gaseous ZrF4(NMe3) (name: tetrafluoro(trimethylamine)zirconium) was studied in G0W0@ωB97X-D3(BJ)//ωB97X-D3(BJ) (remark: not checked against measurements), where its negative of the energy of occupied level 1 relative to vacuum, counted from the highest, degenerate levels grouped equals 11.1 eV, its negative of the energy of occupied level 2 relative to vacuum, counted from the highest, degenerate levels grouped equals 13.8 eV, its negative of the energy of occupied level 3 relative to vacuum, counted from the highest, degenerate levels grouped equals 14.0 eV, its negative of the energy of occupied level 4 relative to vacuum, counted from the highest, degenerate levels grouped equals 14.1 eV, its negative of the energy of occupied level 5 relative to vacuum, counted from the highest, degenerate levels grouped equals 14.3 eV and its negative of the energy of occupied level 6 relative to vacuum, counted from the highest, degenerate levels grouped equals 14.6 eV.